According to r²SCAN+U, BaMoAsO6 [P312] has a magnetic moment of 0.00 μB/atom.